{"compound": "ordered In0.5Ga0.5S", "space_group": "P-3m1, trigonal", "system": "neutral indium self-interstitial (In_i), under +0.75% of biaxial strain in the (0001) plane, 32-atom cell", "method": "PBE+D3(BJ)", "largest host-atom relaxation distance [Å]": 0.275}
{"compound": "Ge2HfO8Zr", "space_group": "I-4, tetragonal", "system": "neutral vacancy on the oxygen sublattice (V_O) (site 2 of 2), 24-atom cell", "method": "DFT (PBEsol)", "largest host-atom relaxation distance [Å]": 0.346}
{"compound": "InAlNSb", "space_group": "P3m1", "system": "neutral H interstitial, 36-atom cell", "method": "DFT (PBE)", "largest host-atom relaxation distance [Å]": 0.598}
{"compound": "Co2PtSi6", "space_group": "Immm, orthorhombic", "system": "neutral platinum self-interstitial (Pt_i), 36-atom cell", "method": "DFT (PBE)", "largest host-atom relaxation distance [Å]": 2.659}